Calculated properties

Q: What does DFT (r2SCAN) give for Au3Al (C2/m)?
A: The elastic stiffness constant C44 is 55.9 GPa, the elastic stiffness constant C55 is 39.6 GPa, the elastic stiffness constant C66 is 42.2 GPa, the elastic stiffness constant C15 is -12.3 GPa, the elastic stiffness constant C25 is -0.5 GPa and the elastic stiffness constant C35 is -26.4 GPa.

Q: What does DFT (r2SCAN) give for Mg2 O7 Ta2 (P-1)?
A: The elastic stiffness constant C11 is 194 GPa, the elastic stiffness constant C12 is 65.9 GPa, the elastic stiffness constant C13 is 78.2 GPa, the elastic stiffness constant C22 is 209 GPa, the elastic stiffness constant C23 is 91.2 GPa and the elastic stiffness constant C33 is 227 GPa.

Q: What does r2SCAN+rVV10 give for LaIrSb2 (Cmmm)?
A: The elastic stiffness constant C11 is 195 GPa, the elastic stiffness constant C12 is 37.3 GPa, the elastic stiffness constant C13 is 30.8 GPa, the elastic stiffness constant C22 is 127 GPa, the elastic stiffness constant C23 is 97.7 GPa and the elastic stiffness constant C33 is 240 GPa.

Q: What does DFT (r2SCAN) give for Ge4 La1 Ni2 Y1 (Amm2)?
A: The elastic stiffness constant C44 is 58.6 GPa, the elastic stiffness constant C55 is 65.0 GPa and the elastic stiffness constant C66 is 50.9 GPa.

Task: estimate the DFT (r2SCAN) result for Al1 Cr2 S6 Sc1 (R3).
Answer: elastic stiffness constant C11 163 GPa, elastic stiffness constant C12 63.0 GPa, elastic stiffness constant C13 68.5 GPa, elastic stiffness constant C33 158 GPa, elastic stiffness constant C44 64.3 GPa and elastic stiffness constant C14 -9.9 GPa

Q: What does DFT (r2SCAN) give for Au1 Ni1 Rh1 Ti1 (Pmmm)?
A: The elastic stiffness constant C44 is 118 GPa, the elastic stiffness constant C55 is 138 GPa and the elastic stiffness constant C66 is 129 GPa.

Q: What does DFT (r2SCAN) give for La6Pd2C (P21/c)?
A: The elastic stiffness constant C11 is 61.2 GPa, the elastic stiffness constant C12 is 30.9 GPa, the elastic stiffness constant C13 is 31.7 GPa, the elastic stiffness constant C22 is 62.4 GPa, the elastic stiffness constant C23 is 26.4 GPa and the elastic stiffness constant C33 is 55.7 GPa.

Q: What does r2SCAN+rVV10 give for Ca1 La6 Se8 (Fm-3m)?
A: The elastic stiffness constant C11 is 157 GPa, the elastic stiffness constant C12 is 19.2 GPa and the elastic stiffness constant C44 is 20.0 GPa.